Calculated properties

| Crystal | System | Method | Mean Born effective charge of Nb [e] | Mean Born effective charge of Hf [e] | Mean Born effective charge of Ca [e] | Mean Born effective charge of O [e] |
|---|---|---|---|---|---|---|
| P21/c monoclinic phase of HfO$_2$ with Ca dopants on 6.25% of cation sites and Nb co-dopants on 12.5% | σ = 0, single SQS configuration, Hf$_{26}$Nb$_4$Ca$_2$O$_{64}$ | r2SCAN+rVV10 | 6.06 | 5.19 | 2.56 | -2.57 |